Calculated properties

Task: estimate the BEEF-vdW result for a bismuth-on-tellurium substitution in Cu₂NaKTe₂ in P3̄m1 (1 in every 8 substituted) (remark: doubtful).
Answer: total magnetic moment per cell 0.481 μB and largest local spin magnetic moment μ_spin 0.079 μB

Task: estimate the DFT (PBEsol) result for Pb₂Co₂₅ in I4/mmm (intermediate pair) (remark: doubtful).
Answer: total magnetic moment per cell 37.51 μB and E_int of the pair (< 0 for attraction) -0.401 eV

Q: What does r²SCAN+rVV10 give for neutral interstitial copper in AgAuF₆ in P312 (24-site supercell)?
A: The total magnetic moment per cell is 1 μB and the largest local spin magnetic moment μ_spin is 0.669 μB.

Task: estimate the r²SCAN+rVV10 result for a neutral lead vacancy defect (next to 1 As and 5 I) in Pb₄AsI₅ in P1̄ (30-site supercell) (remark: doubtful: the moment doesn't fit the electron count, so bands are partly filled on this k-mesh).
Answer: total magnetic moment per cell 0.500 μB and largest local spin magnetic moment μ_spin 0.188 μB

Q: What does optB88-vdW give for a selenium-on-iodine substitution (next to 2 Ga, 3 K and 1 Na) in GaNaK₂I₄ in P2/m (with 12.5% selenium)?
A: The total magnetic moment per cell is 0.991 μB and the largest local spin magnetic moment μ_spin is 0.378 μB.

Task: estimate the rVV10 result for a neutral F vacancy (site 1 of 2) in NbS2F2 in P-1 (30-atom cell).
Answer: total magnetic moment per cell 1 μB and largest local spin magnetic moment μ_spin 0.313 μB

Task: estimate the DFT (PBEsol) result for neutral interstitial fluorine in CrIrTlO₆ in P312 (27-site supercell) (remark: doubtful).
Answer: total magnetic moment per cell 2.47 μB

Q: What does DFT (PBEsol) give for a selenium-on-oxygen substitution in PbNiSr₃O₆ in R3̄c (1 in every 24 substituted)?
A: The total magnetic moment per cell is 7.926 μB and the largest local spin magnetic moment μ_spin is 1.496 μB.

Task: estimate the WC result for a zinc-on-silicon substitution (site 1 of 2) in coesite (silica) (1 in every 8 substituted).
Answer: total magnetic moment per cell 2 μB and largest local spin magnetic moment μ_spin 0.463 μB

Q: What does r2SCAN meta-GGA give for a sodium-on-zirconium substitution in barium zirconate (BaZrO₃) in I4/mcm (1 in every 8 substituted)?
A: The total magnetic moment per cell is 2.979 μB and the largest local spin magnetic moment μ_spin is 0.388 μB.

Q: What does r2SCAN meta-GGA give for a rubidium-on-strontium substitution in SrBa₂TeO₆ in R3̄ (1 in every 4 substituted)?
A: The total magnetic moment per cell is 1 μB and the largest local spin magnetic moment μ_spin is 0.085 μB.

Q: What does OFR2 give for a lanthanum-on-barium substitution in PbBa₂B₆O₁₂ in R3̄ (1 in every 4 substituted)?
A: The total magnetic moment per cell is 1 μB and the largest local spin magnetic moment μ_spin is 0.237 μB.

Q: What does DD-RSH-CAM give for a neutral antimony vacancy defect (next to 2 Al and 2 In) in ordered In₀.₇₅Al₀.₂₅Sb in Amm2 (32-site supercell) (remark: doubtful: a hybrid seldom loses a moment, so this one has probably kept a false state from its start)?
A: The total magnetic moment per cell is 0.000 μB and the largest local spin magnetic moment μ_spin is 0.000 μB.

Task: estimate the r²SCAN+rVV10 result for an aluminum-on-germanium substitution in a sheet of germanium selenide (GeSe) (with 6.25% aluminum).
Answer: total magnetic moment per cell 1 μB and largest local spin magnetic moment μ_spin 0.254 μB

Q: What does r2SCAN meta-GGA give for a neutral Rb vacancy (site 2 of 2) in Rb2TlInO4 in P2/m (32-atom cell)?
A: The total magnetic moment per cell is 0.998 μB and the largest local spin magnetic moment μ_spin is 0.081 μB.

Task: estimate the r²SCAN+D3(BJ) result for a neutral arsenic vacancy defect in ZnYAsO in R3̄m (32-site supercell) (remark: doubtful: the moment doesn't fit the electron count, so bands are partly filled on this k-mesh).
Answer: total magnetic moment per cell 0.556 μB and largest local spin magnetic moment μ_spin 0.051 μB

Task: estimate the MS2 result for a neutral native hydrogen interstitial in RhSrKH₆ in F4̄3m (36-site supercell).
Answer: total magnetic moment per cell 1 μB and largest local spin magnetic moment μ_spin 0.371 μB

Task: estimate the AM05 result for an arsenic-on-sulfur substitution in Cs₂SeS₂ in Cmc2₁ (1 in every 12 substituted).
Answer: total magnetic moment per cell 1 μB and largest local spin magnetic moment μ_spin 0.261 μB

Q: What does r2SCAN meta-GGA give for a neutral lanthanum antisite on the barium site in TaLaBa₂O₆ in R3̄ (30-site supercell) (remark: doubtful)?
A: The total magnetic moment per cell is 0.314 μB and the largest local spin magnetic moment μ_spin is 0.078 μB.

Task: estimate the r²SCAN+D4 result for a zinc-on-boron substitution (site 1 of 6) in B₈N₃P₄As in Pmm2 (with 6.25% zinc) (remark: doubtful).
Answer: total magnetic moment per cell 0.333 μB and largest local spin magnetic moment μ_spin 0.035 μB

Q: What does LAK give for an iridium-on-silicon substitution in ilmenite-type zinc metasilicate in R3̄ (1 in every 8 substituted)?
A: The total magnetic moment per cell is 1 μB and the largest local spin magnetic moment μ_spin is 0.654 μB.

Task: estimate the TPSS result for C substituting for N in PNO in P32 (16.7% C).
Answer: total magnetic moment per cell 1 μB and largest local spin magnetic moment μ_spin 0.378 μB

Task: estimate the r²SCAN-L result for Ta substituting for Zn in wurtzite ZnSe in P63mc (1 in 24) (remark: doubtful: the moment doesn't fit the electron count, so bands are partly filled on this k-mesh).
Answer: total magnetic moment per cell 2.75 μB and largest local spin magnetic moment μ_spin 1.567 μB

Task: estimate the DFT (PBEsol) result for a neutral indium vacancy defect (site 4 of 6) in AlGaIn₆N₈ in Pm (32-site supercell) (remark: doubtful: the moment doesn't fit the electron count, so bands are partly filled on this k-mesh).
Answer: total magnetic moment per cell 2.867 μB and largest local spin magnetic moment μ_spin 0.580 μB